{"compound": "Rb2HfBr4I2", "space_group": "C2/m", "method": "CAM-B3LYP", "volume [Å³ per atom]": 41.1}